Simulation summary

α-beryllium sulfate was studied in PBE+D3(BJ), where its calculated energy gap equals 7.03 eV.
Y2Se3 (Pnma) was studied in HSE06@PBE, where its calculated energy gap equals 1.16 eV.
Within HSE06 hybrid DFT, AlN (P63/mmc) (started as NiAs type) is found to have a calculated energy gap of 6.10 eV. Measurements on AlN (phase not stated) find a band gap of 6.2 eV (extrapolated to 0 K, Varshni fit).
Within r2SCAN meta-GGA, rhombohedral AlYSc<sub>2</sub>O<sub>6</sub> (No. 155) is found to have a calculated energy gap of 4.14 eV.
An isolated sheet of tin monoxide (SnO) (uniaxial strain ε<sub>xx</sub> = +1.5%, x ∥ shortest lattice vector) was studied in MS2, where its calculated energy gap equals 3.17 eV.
Within r2SCAN meta-GGA, CoCdCr4O8 (F-43m) (remark: not the ground state) is found to have a calculated energy gap of 1.72 eV.
KAs4O6I (P6/mmm) was studied in HSE06@PBE, where its calculated energy gap equals 3.40 eV.
Within DFT (PBE), monoclinic ordered PdGe<sub>0.5</sub>Si<sub>0.5</sub> (No. 11) (same cell size and shape as Ni<sub>2</sub>GeSi) is found to have a calculated energy gap of 0.00 eV.
trigonal ordered MgS<sub>0.5</sub>Te<sub>0.5</sub> (No. 156) was studied in WC, where its calculated energy gap equals 1.45 eV.
tetragonal B<sub>2</sub>PN (No. 115) (under 2 GPa) was studied in DFT (PBE), where its calculated energy gap equals 0.46 eV.
Within PW91, trigonal Mn<sub>2</sub>PCl (No. 156) (treated as non-magnetic) is found to have a calculated energy gap of 0.00 eV.
Within PW91, orthorhombic ordered Sn<sub>0.5</sub>Ge<sub>0.5</sub> (No. 51) (applied [100]–[010] shear of +1.5%) is found to have a calculated energy gap of 0.00 eV.
Within DFT (PBE), rhombohedral Ge<sub>2</sub>BiSb<sub>3</sub>Te<sub>8</sub> (No. 160) ((0001) biaxial strain, ε = -0.5%) is found to have a calculated energy gap of 0.00 eV.
tetragonal Ti<sub>6</sub>AgAu (No. 139) was studied in DFT (PBE), where its calculated energy gap equals 0.00 eV.
Within HSE06 hybrid DFT, Pb2AlNbO6 (Pmm2) is found to have a calculated energy gap of 2.29 eV.
MoCrS4 (P-6m2) (+2.4% biaxial strain in the (0001) plane, other dimensions held) was studied in DFT (PBE), where its calculated energy gap equals 0.00 eV.
Within HSE06 hybrid DFT, tetragonal NaInTe<sub>2</sub> (No. 140) is found to have a calculated energy gap of 1.33 eV.
c-boron nitride (under 4.5 GPa) was studied in GW (G₀W₀@PBE), where its calculated energy gap equals 6.07 eV. Measurements on BN (zincblende, F-43m) at ambient pressure find a band gap of 6.3 eV (single crystal, indirect, band edge emission).
monoclinic ordered YSc<sub>0.5</sub>In<sub>1.5</sub>N<sub>3</sub> (No. 5) (+2.4% [001] uniaxial strain) was studied in HSEsol, where its calculated energy gap equals 2.16 eV.
Within PW91, tetragonal ordered Ba<sub>0.5</sub>Sr<sub>0.5</sub>Hf<sub>0.5</sub>Zr<sub>0.5</sub>O<sub>3</sub> (No. 131) is found to have a calculated energy gap of 3.48 eV.
An isolated sheet of ZrAsBr (biaxial strain ε<sub>∥</sub> = +1%) was studied in DFT-LDA, where its calculated energy gap equals 1.76 eV.
Within r2SCAN meta-GGA, orthorhombic Ba<sub>3</sub>ZrHf<sub>2</sub>O<sub>9</sub> (No. 65) is found to have a calculated energy gap of 3.88 eV.
rhombohedral ordered AlP<sub>0.6</sub>As<sub>0.4</sub> (No. 160) ((0001) biaxial strain, ε = +4.5%) was studied in DFT (PBEsol), where its calculated energy gap equals 1.12 eV.
trigonal Pt<sub>2</sub>SnTe<sub>6</sub> (No. 164) (-2% [1-100] uniaxial strain) was studied in PBE+D3(BJ)-ATM, where its calculated energy gap equals 0.00 eV.
An isolated sheet of ordered Ti<sub>0.5</sub>Zr<sub>0.5</sub>SeTe (same cell size and shape as HfZrSe<sub>2</sub>Te<sub>2</sub>) was studied in DFT (PBEsol), where its calculated energy gap equals 0.00 eV.
Within HSE06@PBE, an isolated sheet of Sb<sub>2</sub>SeTe<sub>2</sub> is found to have a calculated energy gap of 1.14 eV.
Within r2SCAN meta-GGA, K4PbCTe (R3m) is found to have a calculated energy gap of 1.23 eV.
hexagonal LaCu<sub>3</sub>Sn<sub>2</sub> (No. 191) was studied in PBE+rVV10L, where its calculated energy gap equals 0.00 eV.
Within PBE0@PBE, tetragonal BTaO<sub>4</sub> (No. 141) is found to have a calculated energy gap of 6.31 eV.
Within RPBE, trigonal MgCd<sub>2</sub>O<sub>3</sub> (No. 156) is found to have a calculated energy gap of 0.42 eV.
Within PBE+D3(BJ), trigonal sulfur (S) (No. 152) ((0001) biaxial strain, ε = +2.25%) is found to have a calculated energy gap of 1.99 eV. Experimentally, unstrained S (Fddd) has a band gap of 2.5 eV.
cubic AuZnAl (No. 216) (same cell size and shape as PtZnAl) was studied in rSCAN, where its calculated energy gap equals 0.00 eV.